Computed values

compound	space group	system	method	remark	result
ZnSiAs<sub>2</sub>	R3m	-1% (11-20) biaxial strain	WC	-	density of states within about 0.2 eV of the Fermi level 0.143 states/eV per atom
TiTe3	P21/m	-	r²SCAN+rVV10	-	density of states within about 0.2 eV of the Fermi level 0.328 states/eV per atom
TaNiGa	P-62m	-	DFT (PBEsol)	-	density of states within about 0.2 eV of the Fermi level 0.467 states/eV per atom; shear modulus (Hill average) 90.60 GPa; Young's modulus (Hill average) 237.2 GPa; elastic constant C11 314.9 GPa; elastic constant C12 130.9 GPa; elastic constant C13 175.1 GPa
TiMo<sub>3</sub>N<sub>4</sub>	P-3m1	-	hybrid DFT (HSE06)	doubtful: the average over energy may be far from the value at the Fermi level itself, and can even change the other way	density of states within about 0.2 eV of the Fermi level 0.314 states/eV per atom
Zr<sub>3</sub>In<sub>2</sub>Si	P4/mmm	-	LDA+SOC	-	density of states within about 0.2 eV of the Fermi level 0.620 states/eV per atom
MoV3C4	Pmm2	-	optB86b-vdW	-	density of states within about 0.2 eV of the Fermi level 0.770 states/eV per atom
Nb<sub>2</sub>Zn	P4/nmm	-	DFT (r2SCAN)	-	density of states within about 0.2 eV of the Fermi level 0.871 states/eV per atom; Drude plasma energy (mean over directions) 4.352 eV; Drude plasma energy (in the basal plane) 4.660 eV; Drude plasma energy (along c) 3.658 eV; resistivity times mean free path, ρλ (mean over directions) 10.73 10⁻¹⁶ Ω m²; resistivity times mean free path, ρλ (in the basal plane) 9.079 10⁻¹⁶ Ω m²
Mg<sub>2</sub>LuAg	F-43m	-	vdW-DF-C09	-	density of states within about 0.2 eV of the Fermi level 0.587 states/eV per atom; mean Fermi velocity 4.875 10⁵ m/s
V<sub>5</sub>Fe	Cmmm	-	DFT (r2SCAN)	-	density of states within about 0.2 eV of the Fermi level 0.939 states/eV per atom
HfAl<sub>2</sub>	Cmmm	-	MN15-L	-	density of states within about 0.2 eV of the Fermi level 0.288 states/eV per atom
Sr<sub>2</sub>Ni<sub>3</sub>P<sub>4</sub>	P-4m2	at the lattice parameters of Ca<sub>2</sub>Ni<sub>3</sub>P<sub>4</sub>	LAK	-	density of states within about 0.2 eV of the Fermi level 0.449 states/eV per atom
Y2AuGe	Amm2	on the lattice of Y2PdGe	DFT (PBEsol)	-	density of states within about 0.2 eV of the Fermi level 0.547 states/eV per atom; mean Fermi velocity 3.379 10⁵ m/s